First-principles data

Calculations on fluorine diffusion from below toward the θ-CuAl2(001) surface with Al termination (fluorine at 1.4 atoms/nm², resurfacing from the most favorable site at most 2.15 Å deep to the most favorable surface site) with RPBE on rescaled rev-vdW-DF2 geometries (remark: not checked against measurements) yield an overall activation energy (no ZPE) of 0.66 eV.
Calculations on a Re dopant on a W site in tungsten monocarbide [P-6m2] with RPBE on r2SCAN geometries (remark: not checked against measurements) yield a heat of solution of rhenium (references: bulk Re and bulk W) of 0.14 eV.
Calculations on a periodically ordered alloy containing 1 Te_N per 8 N lattice sites in aluminium nitride [P6_3mc] (B4 parent lattice, cell formula Al8N7Te, cell symmetry P3m1, total charge 0, tensile axis [0001], uniaxial stress conditions) with DFT (r2SCAN) (remark: the structure may change to another form before the highest stress) yield an ε_trans along [2-1-10] at ε_axial = +9.4% of -1.2 %, an ε_trans along [2-1-10] at ε_axial = +10% of -0.8 %, an ε_trans along [2-1-10] at ε_axial = +12.5% of -1.1 %, an ε_trans along [2-1-10] at ε_axial = +15% of -1.3 %, an ε_trans along [2-1-10] at ε_axial = +17.5% of -1.5 % and an ε_trans along [2-1-10] at ε_axial = +19% of -1.6 %.
Calculations on Hf diffusion along the Σ11 (113)[1-10] symmetric tilt grain boundary in fcc Cu with DFT-PBEsol (remark: the same calculation in r2SCAN missed its lab check) yield an activation energy Q for diffusion parallel to [1-10], incl. any defect formation of 1.52 eV, an activation energy Q for diffusion parallel to [33-2], incl. any defect formation of 1.79 eV, an activation energy difference relative to bulk diffusion, along the easiest direction of -0.23 eV and an activation energy in the easiest direction minus the bulk value, plus the segregation energy of -0.63 eV.